First-principles data

Within r²SCAN, a Ga atom (bonded to 5 O; 2.99 Å from the defect) at interstitial H (charge -1; as a hydroxyl; nearest metals Ga at 2.2 Å, Ga at 2.7 Å, Ga at 3.0 Å, Ga at 3.2 Å and Ga at 3.3 Å) in amorphous Ga2O3 (a-Ga2O3) (remark: not checked against measurements; a learned potential made the glass; metals trap two of the electrons, and in HSE06 such forms are almost never as stable as charge +1; includes a lasting rearrangement of the glass; without the cell's charged background, about 0.2 eV higher per unit of positive charge; with the core hole its sign may differ) is found to have an initial-state gallium 1s core-electron binding energy minus its mean value in the film without defects of -0.42 eV and an initial-state Ga 1s core-level binding energy shift relative to the same atom in the defect-free structure of -0.53 eV.